With PW6B95-D3(BJ)//ωB97X-D3(BJ), we obtain for BCl3 + SiH2Cl2 → BCl2SiHCl2 + HCl (silylation, gas phase) (remark: not checked against measurements) a 298 K activation enthalpy for the singlet channel measured from the separated-reactant asymptote of 178.3 kJ/mol. With DFT (LDA), we obtain for orthorhombic antipolar HfO2 (space group No. 61, Pbca) containing lead on 6.25% of its cation sites and charge-balancing oxygen vacancies on 3.12% of its O sites (no applied stress, one SQS realization with cell contents Hf30Pb2O62) (remark: not checked against measurements) a shortest lattice parameter of the pseudocubic cell of 4.933 Å, an intermediate pseudocubic lattice constant of 5.041 Å and a longest pseudocubic axis of 5.201 Å. Calculations on the C self-interstitial next to Mg at the Si position in 4H-SiC (P63mc) (4H polytype, charge -2, Cs symmetry, local vibrational mode: the highest of 3, mainly a stretch of C-C) with PBEsol at r2SCAN's lattice yield a harmonic vibrational frequency of 1575 cm⁻¹. Calculations on an O atom (bonded to 2 In and 1 Ga; 2.89 Å from the defect) at an O vacancy holding one H (charge +1; as H on metal; the missing O was bonded to 3 In; nearest metals In at 2.0 Å, In at 2.2 Å, In at 2.5 Å, Ga at 3.4 Å and In at 3.4 Å) in a-In-Ga-O (cation ratio In:Ga = 1:1) with DFT (r2SCAN) (remark: such values missed their lab check; a learned potential made the glass) yield a ¹⁷O quadrupole coupling C_Q (eQV_zz/h) of 4.47 MHz and an asymmetry parameter of the nuclear quadrupole interaction of 0.59. Calculations on In-doped wurtzite AlN with In on 33.3% of cation sites ((0001) film, -1% biaxial strain, one Al32In16N48 SQS, single-domain) with r2SCAN+rVV10 (remark: not checked against measurements) yield a C11 of 342 GPa, a C12 of 143 GPa, a C13 of 108 GPa, a C33 of 356 GPa and a C44 of 86 GPa. With B2GP-PLYP-D3(BJ)//ωB97X-D3(BJ), we obtain for the Cl-loss channel forming TaFCl2⁻ in DEA to gaseous TaFCl3 (remark: not checked against measurements) a thermochemical threshold at 0 K of 3.10 eV. With optB88-vdW//r2SCAN+rVV10, we obtain for (cyclopentadienyl)tris(dimethylamido)hafnium adsorbed on Cu2O(100) with 5.6 bridging OH per nm² (a model of copper's native oxide) (1.43 nm² cell) (remark: not checked against measurements) a molecular adsorption energy (negative if bound) of -1.26 eV. Calculations on an O atom (neighbours Zn at 2.00 Å (which has 4 O), Zn at 2.02 Å (4 O), In at 2.18 Å (5 O), In at 2.25 Å (6 O); 2.7 Å from the defect) at an O vacancy (charge 0; the missing O was bonded to 2 Ga and 1 Zn; nearest metals Ga at 1.4 Å, Ga at 1.7 Å, Zn at 2.0 Å, Zn at 3.0 Å and In at 3.2 Å) in a-In–Ga–Zn–O with cation ratio In:Ga:Zn = 2:1:2 with DFT (r2SCAN) (remark: such values missed their lab check; a learned potential made the glass) yield a ¹⁷O quadrupole coupling C_Q (eQV_zz/h) of 2.62 MHz and an asymmetry parameter of the nuclear quadrupole interaction of 0.41.